First-principles data

Within r2SCAN meta-GGA, Zr<sub>7</sub>Ta<sub>3</sub>N<sub>5</sub> (zirconium tantalum nitride) (space group Amm2) is found to have a net moment of 0.00 μB/atom.